hydroxylated (101) face of α-cristobalite SiO2 with 4.9 OH nm⁻² present as single silanols, gain peak (mostly the O-H stretch of hydrogen-bonded OH bonded to Si) in the infrared difference spectrum (after less before, reacting groups only, field normal to the surface, 20 cm-1 line width) of the step O-HfCl3* + H2O2 → O-HfCl2(OOH)* + HCl (earlier: HfCl4 binds at O-H and loses Cl as HCl), slab model with a cell area of 1.6 nm² | r2SCAN+rVV10 (remark: not checked against measurements; the product may have lower forms) | infrared intensity gained (per cell, as that of one line of the same height) 210 km/mol
4H-SiC, B at the Si position paired with Cl at the C position, 4H polytype, charge -1, spin 1/2, on the hexagonal site of C and the quasi-cubic site of Si, about C1 symmetry, nucleus: Cl with 2 Si at 2.14 to 2.44 Å and 1 B at 2.31 Å, part of the defect, 2.44 Å from the atom with the most spin | DD-PBE0 on HSE06 geometries (remark: the isotropic part lacks core polarization) | isotropic ³⁵Cl hyperfine coupling a 42.1 MHz | axial ³⁵Cl hyperfine coupling b (A∥ = a + 2b) 2.87 MHz
bare CoSi2(111), ending in a Si-Co-Si trilayer, ordered monolayer of the carboxylic acid C11H5F17O2 (R-COOH → RCOO* + ½ H2, R = 1H,1H,2H,2H-perfluorodecyl), 2-molecule cell, 3.28 molecules/nm² | rev-vdW-DF2 | number of gauche bonds in the tails 0 per cell | mean number of bonds to the surface 2 per molecule | mean bond length from the molecule's O to the surface's Si 1.83 Å | bond length from the molecule's O to the surface's Co 2.01 Å
the gas-phase protolysis PtF6 + CH3C(O)OH → Pt(CH3C(O)O)F5 + HF | ωB97X-D3(BJ) | reaction entropy at 298 K and 1 bar -5.4 J/(mol K) | zero-point contribution to the reaction enthalpy -12.5 kJ/mol
pristine GaN(10-10), ordered monolayer of the phosphonic acid C11H25O4P (R-PO(OH)2 → RPO3H* + H*, R = 11-hydroxyundecyl, H* on a surface anion), 2-molecule cell, 4.06 molecules/nm² | rev-vdW-DF2 (remark: protons moved, so the layer isn't quite the equation's product) | number of gauche bonds in the tails 0 per cell | mean number of bonds to the surface 1.5 per molecule | mean bond length from the molecule's O to the surface's Ga 1.86 Å
aqueous conversion of [Ce(C2H4NO2)3(H2O)3] (tricapped trigonal prismatic, doublet, ligand bound by 3 amine N and 3 carboxyl O) to [Ce(C2H4NO2)3(H2O)] (capped trigonal prismatic, doublet, ligand bound by 3 amine N and 3 carboxyl O), balanced by liquid water; ligand, in any protonation state: glycinate | ωB97M-V/SMD//B3LYP-D4 with no outer waters (remark: not checked against measurements) | standard Gibbs energy change at 25 °C 9.1 kJ/mol
rutile TiO2 (P42/mnm), Ga on Ti's site next to interstitial H, charge -1, spin 1/2, about C1 symmetry, nucleus: O with 3 Ti at 1.88 to 2.04 Å, 2.04 Å from the atom with the most spin | DD-PBE0 on HSE06 geometries | isotropic ¹⁷O hyperfine coupling a 5.03 MHz | axial ¹⁷O hyperfine coupling b (A∥ = a + 2b) -2.24 MHz | quadrupole coupling eQVzz/h of ¹⁷O 1.28 MHz | net spin on the atom (in its Voronoi cell) 0.013 electrons
NiSi2 (Fm-3m), Fe in an interstitial position | RPBE on r2SCAN geometries (remark: not checked against measurements; it pushes an atom of Ni off its site) | solution energy (against bulk Fe) 0.23 eV
zinc-blende InP (F-43m), In on P's site, net spin 1 μB at charge -1 and 0 μB at charge -2 | r2SCAN (remark: one charge would lose its carrier to a band; such values missed their lab check) | emission width at 0 K (hole capture at charge -2) 0.13 eV
N2H4(ads) → 2 NH2(ads) on Mo(110) with 5.3 preadsorbed Cl atoms per nm², periodic surface cell of 1.12 square nanometres | r2SCAN+rVV10//rev-vdW-DF2 (remark: the same calculation in rev-vdW-DF2 missed its lab check on clean surfaces' barriers; the layer rearranges into a higher form than its reference, and a lower one may exist) | activation barrier from the adsorbed reactant 0.37 eV | reverse activation barrier from the separately adsorbed products 2.79 eV | energy of the transition state less that on the clean surface, both relative to the gas 0.26 eV
MoF6 → Si2Cl6 → H2 thermal ALD cycle for MoSi2 on Si-terminated hex-MoSi2(10-11), doses: 10 Pa for 2 s then 100 Pa for 10 s then 100 Pa for 10 s, with 5 s purges | a mean-field microkinetic model on rev-vdW-DF2 (worse than guessing on published processes) (remark: this model missed its lab check; saturation is unsure, as dense layers rebuild the surface; self-limited growth, off the film's composition) | net Mo growth per cycle (400 °C) 0.91 atoms/nm² | net Si growth per cycle (400 °C) 0.00 atoms/nm²
N on O's site near the interface of amorphous SiO2 on amorphous InGaZnO4, 6.3 Å into the amorphous InGaZnO4 from interface 2 | HISS (remark: one site in one model; the glass itself may hold the carrier; includes a wider rearrangement of the stack; an unsure charge correction; the same calculation in HSE06 missed its lab check) | transition level above valence band of amorphous InGaZnO4 (+3/+2) 2.75 eV
F-terminated m-HfO2(-111) (18.3 F nm⁻²), reaction Hf(C2H5)* + 3 F* → Hf vacancy + HfF3(C2H5)(g) at a top Hf atom (originally bonded to 6 F; already out on the surface, 6.3 Å from its lattice site), reconstructed surface, 1.31 nm² cell | rev-vdW-DF2//r2SCAN+rVV10 (remark: not checked against measurements; the surface has many rebuilt forms, and lower ones may exist; the surface is metastable, as it has a lower form) | desorption energy of the etch product 1.96 eV
Ru (P63/mmc), random substitution of ruthenium by tungsten, N_defects/N_sites = 12.0/100, static ions, directional average | r2SCAN + Kubo-Greenwood on PBEsol geometries | residual resistivity 19.0 μΩ cm | residual resistivity per defect concentration 1.6 μΩ cm per % of sites
amorphous In-Ga-Zn oxide (In:Ga:Zn = 2:3:1), In atom (bonded to 5 O; to 6 O without the defect; 2.15 Å from the defect) at an O vacancy (charge +2; the missing O was bonded to 4 In; nearest metals In at 2.2 Å, In at 2.4 Å, In at 2.6 Å, Ga at 2.7 Å and In at 2.8 Å) | LAK on r2SCAN geometries (remark: such values missed their lab check, which had only other elements; a learned potential made the glass) | quadrupole coupling C_Q of ¹¹⁵In -316 MHz
Ir (Fm-3m), 10-atom triangular iridium adislands on the (111) face, no reconstruction, monatomic height, on regular lattice sites, (6×6) surface cell, bounded by A-type (square microfacet) and B-type (triangular microfacet) steps, respectively | PBEsol (remark: not checked against measurements; includes the corners and the periodic images) | energy of the A-step island minus the B-step island's 814 meV | energy of the A-step island minus the B-step island's (per atomic spacing of perimeter) 60.7 meV
wz-ZnO:Na,Al with 25% Na and 25% Al as percentages of all cation sites, stress-free, Zn24Na12Al12O48 SQS supercell, one configuration | HSE06 (remark: not checked against measurements) | lattice constant a 3.301 Å | lattice constant c 5.190 Å
the aqueous cleavage of the Si-O bond of SiH2(GeH3)-OH (a cluster model of SiGe) by F⁻, 3 further explicit waters, etchant at 1 mol/L, associative path | ωB97M-V/C-PCM//B3LYP-D4 (remark: this method missed its lab check; rough, as its top isn't a saddle) | Gibbs energy barrier at 25 °C (largest rise from the reactants or any minimum reached first) 90.3 kJ/mol | log10 of the Eyring rate per bond in s⁻¹ (25 °C, 1 mol/L of etchant) -3.0
clean Si0.5Ge0.5(100)-p(2×2) with buckled dimers, reacted HfCp(NMe2)3 (split into C9H17HfN2 (on Ge) and C2H6N (on Si)), surface coverage 0.82 nm⁻² | r2SCAN on r2SCAN+rVV10 geometries (remark: one random arrangement of the alloy; other products may be lower) | shift of the vacuum level by the adsorbate (relative to the adsorbate-free surface) -1.30 eV
GaAs (F-43m), Cu_Ga substitutional defect in the Ga core of a pure-edge Lomer dislocation, Burgers vector 1/2⟨110⟩, line along ⟨110⟩, glide plane (001), core structure: 5/7 ring, one defect per 16.0 Å of line | HSE06 on r2SCAN geometries (remark: not checked against measurements; includes the potential of a charged line, which depends on the cell; the crystal between the cell's cores is strongly sheared) | transition level above the bulk valence band (+2/-1, at the core) 0.40 eV
B solute at a symmetric Σ11 (113)/[1-10] tilt boundary in BCC W, interstitial impurity, 3.0 impurity atoms per nm² | PBEsol + SOC + Landauer transport (remark: the same calculation in r2SCAN missed its lab check on pure metals' clean boundaries; the functionals differ widely on the added resistance; may not be converged) | specific resistance added to the clean boundary's 0 fΩ m² | specific resistance 1.53 fΩ m² | mean electron reflection probability 55.0 % | Landauer conductance per area 0.3599 ×10¹⁵ S/m²
S in place of one Si atom 0.4 Å below the Sc-terminated ScSi(010) surface, axes c < a < b, S relaxes off the site | r2SCAN+rVV10 on rescaled rev-vdW-DF2 geometries (remark: the same calculation in rev-vdW-DF2 missed its lab check on pure metals) | substitution energy (S taken from gaseous H2S minus H2, Si returned to solid Si) -1.88 eV
otherwise adsorbate-free InAs(110) surface, reaction PH2* → PH* + H* (decomposition of an adsorbed fragment; the group's H moves to a surface As atom that is three or more bonds from its site) at two bonded surface atoms (In-PH2 and As-H), 1.57 nm² simulation cell | transition-state theory on rev-vdW-DF2//r2SCAN+rVV10 (remark: r2SCAN+rVV10 missed its lab check on barriers; the surface rearranged as it relaxed) | log10 of the rate constant of crossing the barrier in s⁻¹ (400 °C) 1.8 | log10 of the rate constant of crossing the barrier in s⁻¹ (550 °C) 3.5 | log10 of the rate constant of crossing the barrier in s⁻¹ (700 °C) 4.7
the reaction SiI3N(CH3)2* → SiI2N(CH3)2* + I* on Si-terminated Mo5Si3(110) | r2SCAN+rVV10//rev-vdW-DF2 (remark: the same calculation in rev-vdW-DF2 missed its lab check; no saddle was found on the path) | energy of the proposed path's top above the adsorbed reactant 0.09 eV | energy of the proposed path's top relative to the gas-phase reactant -0.95 eV